DFT results

MACE-MPA-0 (machine-learned potential) predicts that Ba3Lu4O9 (R3, #146) (+2.4% biaxial strain parallel to (10-10)) has a strain energy of 12.11 meV atom⁻¹ and an average in-plane normal stress (+ tensile, − compressive) of 4.825 GPa. r²SCAN gives ordered AgGaS1.5Te0.5 (C2, #5) (-1.5% biaxial strain parallel to (010)) a strain energy of 2.167 meV atom⁻¹ and an average in-plane normal stress (+ tensile, − compressive) of -0.988 GPa. GFN1-xTB (tight binding) gives GaAlP2 (R-3m) (+2% biaxial strain in the (0001) plane) a strain energy of 5.433 meV atom⁻¹ and an average in-plane normal stress (+ tensile, − compressive) of 1.649 GPa. PBEsol predicts that GaAlBP3 (P3m1, #156) (+0.75% biaxial strain parallel to (0001)) has a strain energy of 1.201 meV atom⁻¹ and an average in-plane normal stress (+ tensile, − compressive) of 1.490 GPa. r2SCAN+D4 gives Be2Zn3Se4Te (R3m, #160) (-3% biaxial strain parallel to (11-20)) a strain energy of 17.04 meV atom⁻¹ and an average in-plane normal stress (+ tensile, − compressive) of -4.330 GPa. rigid-ion Morse (force field) gives NiAs-type barium oxide (-3% equibiaxial strain in (11-20), other strain components zero) a strain energy of 17.23 meV atom⁻¹ and an average in-plane normal stress (+ tensile, − compressive) of -4.684 GPa. PET-OMAD-S (machine-learned potential) predicts that ruthenium monoboride (P-6m2, #187) (-1% biaxial strain parallel to (10-10)) has a strain energy of 4.059 meV atom⁻¹ and an average in-plane normal stress (+ tensile, − compressive) of -6.543 GPa. PBEsol predicts that zinc-blende boron phosphide (uniaxially strained by -3.6% along [001], zero transverse strain) has a strain energy of 16.59 meV atom⁻¹ and a uniaxial stress σ (positive in tension) of -12.91 GPa. PBEsol predicts that InAl2P3 (I-4m2, #119) (+1% biaxial strain parallel to (001)) has a strain energy of 1.494 meV atom⁻¹ and an average in-plane normal stress (+ tensile, − compressive) of 1.085 GPa. PET-OMat-S+D3(BJ) (machine-learned potential) predicts that ordered Ga0.5Al0.5N (Pmmn, #59) (-3% biaxial strain parallel to (100)) has a strain energy of 31.61 meV atom⁻¹ and an average in-plane normal stress (+ tensile, − compressive) of -19.48 GPa. MACE-MPA-0 (machine-learned potential) gives In2Al5As4Bi3 (R3m, #160) (uniaxial [1-100] strain of -1.6%) a strain energy of 1.022 meV atom⁻¹ and a uniaxial stress σ (positive in tension) of -0.720 GPa. rVV10 predicts that Y2CBr2 (R-3m) (+2.4% shear strain between [11-20] and [0001]) has a strain energy of 0.456 meV atom⁻¹ and a stress in shear of 0.252 GPa. SevenNet-0 (machine-learned potential) predicts that YHf2N3 (P-3m1, #164) (uniaxial [0001] strain of +2%) has a strain energy of 3.412 meV atom⁻¹ and a uniaxial stress σ (positive in tension) of 4.451 GPa. r²SCAN gives KGaSnS4 (I-4, #82) (-0.75% biaxial strain parallel to (001)) a strain energy of 0.437 meV atom⁻¹ and an average in-plane normal stress (+ tensile, − compressive) of -0.327 GPa. r²SCAN gives ordered Sn0.25Ge0.125Si0.625 (P-42m, #111) (uniaxial [110] strain of +4.5%) a strain energy of 17.95 meV atom⁻¹ and a uniaxial stress σ (positive in tension) of 5.240 GPa. PBEsol predicts that InBN2 (P-4m2, #115) (+1.5% biaxial strain parallel to (110)) has a strain energy of 4.653 meV atom⁻¹ and an average in-plane normal stress (+ tensile, − compressive) of 5.078 GPa. AM05 predicts that half-Heusler TiIrSb (uniaxial [110] strain of -1.2%) has a strain energy of 1.610 meV atom⁻¹ and a uniaxial stress σ (positive in tension) of -2.220 GPa. MACE-MPA-0 (machine-learned potential) gives Sn2Ge3C (P3m1, #156) (+2.4% equibiaxial strain in (10-10), other strain components zero) a strain energy of 10.98 meV atom⁻¹ and an average in-plane normal stress (+ tensile, − compressive) of 3.039 GPa. r²SCAN predicts that CaPbHf2O6 (Imm2, #44) (+2% biaxial strain parallel to (100)) has a strain energy of 10.88 meV atom⁻¹ and an average in-plane normal stress (+ tensile, − compressive) of 6.301 GPa. r²SCAN predicts that KAsF4 (C2) (-0.75% biaxial strain in the (001) plane) has a strain energy of 0.187 meV atom⁻¹ and an average in-plane normal stress (+ tensile, − compressive) of -0.239 GPa. PET-OMat-S (machine-learned potential) gives Mo2Ru4AgAl (R-3m, #166) (uniaxial [0001] strain of -3.6%) a strain energy of 17.93 meV atom⁻¹ and a uniaxial stress σ (positive in tension) of -11.33 GPa. PET-OMAD-S (machine-learned potential) predicts that zinc-blende cadmium telluride (F-43m, #216) (+1.5% shear, axes [110] and [001]) has a strain energy of 0.435 meV atom⁻¹ and a stress in shear of 0.281 GPa. PBEsol predicts that Mg4STe3 (Cm) (+2% biaxial strain in the (001) plane, other dimensions held) has a strain energy of 6.460 meV atom⁻¹ and an average in-plane normal stress (+ tensile, − compressive) of 1.644 GPa. PBEsol predicts that ordered Cs0.5Li0.5CuBr2 (I222, #23) (uniaxial [100] strain of -0.5%) has a strain energy of 0.033 meV atom⁻¹ and a uniaxial stress σ (positive in tension) of -0.068 GPa.